{"formula": "Ag2SO4 (011) deposited on VFeSb (110)", "xc": "r²SCAN+rVV10", "ideal work of separation (W_sep) [J/m^2]": 1.72, "minimum interfacial distance [Å]": 1.98, "potential step due to the interface dipole [eV]": -0.268}
{"formula": "Fe2B (001) deposited on HoTl (100), coincidence cell 2", "xc": "r²SCAN+rVV10", "ideal work of separation (W_sep) [J/m^2]": 4.25, "minimum interfacial distance [Å]": 2.70, "ΔΦ (film relative to the substrate) [eV]": 2.05}
{"formula": "KCl (100) deposited on K2UO4 (001)", "xc": "r²SCAN+rVV10", "ideal work of separation (W_sep) [J/m^2]": 0.481, "minimum interfacial distance [Å]": 2.81, "potential step due to the interface dipole [eV]": 0.979}
{"formula": "ScAl3 (100) deposited on V3B4 (110)", "xc": "r²SCAN+rVV10", "ideal work of separation (W_sep) [J/m^2]": 3.19, "minimum interfacial distance [Å]": 2.12, "ΔΦ (film relative to the substrate) [eV]": -0.395}